ZrVAl6 in P4/mmm
functional: MACE-MPA-0 (machine-learned potential)
ΔEf: -0.3 eV/atom

CrFeSeTe in #156
functional: PW91
magnetic moment: 1.0 μB per atom